DFT results

DFT-HSE06 run on Ir3RuO8 in Immm, +3% uniaxial strain along [100], other dimensions held finished: D(E) averaged from about 0.4 eV below to about 0.4 eV above EF = 0.347 states/eV per atom, energy relative to the unstrained structure = 19.18 meV atom⁻¹, uniaxial stress (+ tensile, − compressive) = 19.36 GPa
DFT-HSE06 run on Ga2AlNP2 in P3m1 (remark: doubtful: it includes the strain energy of another functional's geometry) finished: E_form = -0.4 eV/atom